AK13 run on magnesium pyrovanadate [No. 12] finished: mean electronic relative permittivity = 3.888, long-wavelength refractive index (mean over directions) = 1.972
HSEsol run on V6PdSn [P3] finished: density of states within about 0.4 eV of the Fermi level = 0.793 states/eV per atom
DFT-PBEsol run on lead(II) zirconate [No. 38], +1.5% uniaxial deformation along [001] finished: hole mass (harmonic mean over directions) = 0.585 m_e, energy relative to the unstrained cell = 1.345 meV/atom, uniaxial stress, positive in tension = 1.971 GPa
DFT-r2SCAN run on WCd12 [No. 204] finished: density of states within about 0.4 eV of the Fermi level = 0.368 states/eV per atom
DFT (LDA) run on Pd2AuTe6 [P-31m] finished: volume = 23.7 Å³ per atom
DFT-PBEsol run on ordered Hf1.5Zr0.5OTe [No. 156] finished: energy of formation = -1.36 eV per atom
DFT-PBEsol run on Zr3PdNiCuAl3 [No. 174] finished: volume = 16.4 Å³ per atom
DD-r2SCANH run on Sr2MgO2I2 [No. 12], (001) plane strained biaxially by +2% finished: calculated smallest direct gap = 5.619 eV
DFT-PBEsol run on Rb2PbF2I4 [No. 139] finished: energy of formation = -1.41 eV per atom
rVV10 run on Si2Te [No. 63] finished: density of states within about 0.2 eV of the Fermi level = 0.180 states/eV per atom
DFT-PBEsol run on Mn3Sn2 [Pnma] finished: net moment = 1.32 μB per atom
evGW0@r2SCAN run on Na2H4GaO4Cl [No. 129] finished: calculated band gap = 7.77 eV
DFT-PBEsol run on CuFeBi [P4/nmm], +1.6% uniaxial strain along [001], other dimensions held finished: mean distance to the nearest neighbour = 2.622 Å, shortest distance from Cu to its first shell of neighbours = 2.526 Å, longest distance from Cu to its first shell of neighbours = 2.989 Å
DFT-HSE06 run on LiNbIrAl [No. 216] finished: calculated band gap = 0.65 eV
DFT-HSE06 run on Pt2Fe5Pd3 [No. 10], with the lattice vectors of Mn2Fe5Pd3 (remark: doubtful: the cell isn't fully relaxed) finished: net moment = 1.84 μB per atom
TM run on TaNiGa [No. 189], (0001) plane strained biaxially by +2% finished: density of states within about 0.2 eV of the Fermi level = 0.521 states/eV per atom
r2SCAN+D3(BJ) run on C26H12Br4GaS14 [No. 11] finished: calculated band gap = 0.00 eV
PET-MAD-S 1.6 (machine-learned potential) run on Sc2Au2Cd3 [No. 166] finished: volume = 20.6 Å³ per atom
PET-OMat-S (machine-learned potential) run on IrIn4 [No. 229] finished: volume = 25.1 Å³ per atom
DFT-PBEsol run on ordered Mg0.5Zn0.5Ag2SiS4 [No. 38] finished: energy of formation = -0.56 eV per atom
r2SCANh run on C8H6N2O2S4 [No. 2], pressure: 6 GPa finished: calculated smallest direct gap = 1.250 eV
DFT-r2SCAN run on Zr2Ni4GaSb [P-3m1] finished: density of states within about 0.2 eV of the Fermi level = 0.506 states/eV per atom
vdW-DF-cx run on Ta2Ni12Si7 [P-3] (remark: doubtful: it includes the strain energy of another functional's geometry) finished: energy of formation = -0.52 eV per atom
DFT-PBEsol run on La3Au2Si4 [No. 12] finished: energy of formation = -0.88 eV per atom